Calculated properties

formula; space group; system; theory; remark; result
PbSnSTe; Pm, #6; 1 + 1 superlattice; r²SCAN; doubtful; directionally averaged hole effective mass (harmonic mean) 0.191 m_e
BaSrHf2O6; Fm-3m; -; MS2; doubtful; directionally averaged hole effective mass (harmonic mean) 1.234 m_e
GeZrO4; Pc, #7; -; GGA-PBE; doubtful; directionally averaged hole effective mass (harmonic mean) 3.193 m_e
Al3PSbAs; Pmm2, #25; 1 + 1 superlattice; GGA-PBEsol; -; "directionally averaged hole effective mass (harmonic mean) 0.313 m_e; G_VRH 37.08 GPa; Hill-averaged Young's modulus 94.33 GPa; Poisson's ratio (Voigt–Reuss–Hill average) 0.272; Vickers hardness predicted by an empirical model 5.599 GPa; isotropic aggregate VP 5.757 km/s"
Mg6SSe5; Cm; -; LDA; -; directionally averaged hole effective mass (harmonic mean) 0.607 m_e
TlScSeS; P2/m, #10; 1 + 1 superlattice; GGA-PBEsol; -; directionally averaged hole effective mass (harmonic mean) 0.233 m_e
Cd2MgZnSeTe3; Pmm2; 2 + 2 superlattice; GGA-PBE; -; directionally averaged hole effective mass (harmonic mean) 0.252 m_e
Zn2MgCdSe2S2; P-42m, #111; 2 + 2 superlattice; vdW-DF; -; directionally averaged hole effective mass (harmonic mean) 0.408 m_e
TiZrSr2O6; P4/mmm, #123; 1 + 1 superlattice; PW91; doubtful; directionally averaged hole effective mass (harmonic mean) 1.394 m_e
InSc2N3; Immm, #71; -; GGA-PBE; doubtful; directionally averaged hole effective mass (harmonic mean) 0.588 m_e
FeMnS2O8; C2/m, #12; 1 + 1 superlattice; GGA-PBE; doubtful; directionally averaged hole effective mass (harmonic mean) 6.123 m_e
Cu2RbCsS4; C2/m, #12; 2 + 2 superlattice; r²SCAN; doubtful; directionally averaged hole effective mass (harmonic mean) 3.582 m_e
Zn2HgCdS2Se2; P3m1, #156; 3 + 3 superlattice; LDA; -; directionally averaged hole effective mass (harmonic mean) 0.198 m_e
SnGeSeS; Pm, #6; 2 + 2 superlattice; LDA; -; directionally averaged hole effective mass (harmonic mean) 0.330 m_e
B1 CsBr; -; -; GGA-PBEsol; doubtful; directionally averaged hole effective mass (harmonic mean) 1.391 m_e
cubic AlLaO3; Pm-3m; -; PBEsol+D3(BJ); doubtful; directionally averaged hole effective mass (harmonic mean) 0.878 m_e
TaYO4; I-4m2, #119; -; GGA-PBE; -; directionally averaged hole effective mass (harmonic mean) 2.804 m_e
chalcopyrite MgGeP2; -; -; r²SCAN; -; directionally averaged hole effective mass (harmonic mean) 0.299 m_e
ZnCd3TeSSe2; Pm, #6; 3 + 3 superlattice; mBJ; doubtful: the cells may differ in a second way, such as a distortion that only some of them made, so their differences needn't come from the stated change; directionally averaged hole effective mass (harmonic mean) 0.542 m_e
tetragonal TiBaO3; -; -; GGA-PBE; doubtful; directionally averaged hole effective mass (harmonic mean) 1.244 m_e
KLiNb2O6; R3; -; GGA-PBEsol; doubtful; directionally averaged hole effective mass (harmonic mean) 2.351 m_e
InMgSiN3; Cc; -; r2SCAN+D4; -; directionally averaged hole effective mass (harmonic mean) 1.018 m_e
Pb2TlKI6; C2/m, #12; 2 + 2 superlattice; r²SCAN; doubtful; directionally averaged hole effective mass (harmonic mean) 0.712 m_e
Mg3AsP; P-42m, #111; 2 + 2 superlattice; GGA-PBE; -; directionally averaged hole effective mass (harmonic mean) 0.582 m_e
KTlTeCl6; R-3m; 2 + 2 superlattice; r²SCAN; -; directionally averaged hole effective mass (harmonic mean) 2.221 m_e
Ge2TeS3; C2, #5; -; GGA-PBE; doubtful; directionally averaged hole effective mass (harmonic mean) 1.510 m_e
Sn2Ge2TeSSe2; Pm, #6; 2 + 2 superlattice; MS2; doubtful: the gap is so narrow that the bands may be inverted; directionally averaged hole effective mass (harmonic mean) 0.341 m_e
AlInN2; Pmc2_1, #26; -; GGA-PBE; -; directionally averaged hole effective mass (harmonic mean) 0.518 m_e
TiSi2C3; P6_3mc, #186; -; r²SCAN; doubtful; directionally averaged hole effective mass (harmonic mean) 0.825 m_e
ZnCdSeS; Pmm2, #25; 3 + 3 superlattice; GGA-PBEsol; -; directionally averaged hole effective mass (harmonic mean) 0.269 m_e
Al2KCsF8; P-4m2, #115; 2 + 2 superlattice; rSCAN; -; directionally averaged hole effective mass (harmonic mean) 5.334 m_e
Sr2Ba2TeSe3; P4/mmm, #123; 1 + 1 superlattice; revTPSS; -; directionally averaged hole effective mass (harmonic mean) 0.443 m_e